First-principles data

* the gas-phase protolysis MoBr4 + (CH3)2NNH2 → Mo(CH3N(CH3)NH)Br3 + HBr: ωB97X-D3(BJ) r(Mo–Br) of the reacting bond in the first reactant 2.36 Å, Mo–Br Mayer bond order in the first reactant (reacting bond) 1.17, Hirshfeld charge q_Mo in reactant 1 0.49 e, bond distance d(H–N) (reactant 2, reacting bond) 1.01 Å, Mayer bond order (MBO) of the reactive H–N bond in the second reactant 0.99